rhombohedral ordered Mg0.75Zn0.25O (R-3m, No. 166)
functional: PET-OMAD-S (machine-learned potential)
mean atomic volume: 9.5 Å3/atom

CoAl (cobalt aluminide), (001) surface slab, thickness ≈ 12 Å, indices referred to the ordered cell
functional: optB86b-vdW
magnetic moment per atom: 0.16 μB/atom

(100)-oriented h-Al2Ti surface, 5.9 Å thin film
functional: PET-OMAD-S (machine-learned potential)
surface energy γ: 1.85 J/m^2

AuAg3 intermetallic, (0001) surface slab, ~9 Å thick
functional: PBEsol
WF: 4.68 eV

monoclinic HfSSe (P2_1/m, No. 11), ultrathin sheet, 3 layers thick
functional: r2SCAN+D3(BJ)
EA: 5.04 eV

trigonal GaInSSe (P3m1, No. 156), ultrathin sheet, 2 layers thick
functional: PBE+D3(BJ)
remark: doubtful
ionization energy: 5.46 eV

(100)-oriented orthorhombic ordered Ga0.5Al0.5N surface (Pmn2_1, No. 31), 9.5 Å thin film
functional: PBE
ionization energy: 5.85 eV

trigonal copper indium aluminum oxide (Cu2InAlO4) (P-3m1, No. 164), (10-10) surface plane, 13.3 Å thin film
functional: PBEsol
ionization energy: 4.90 eV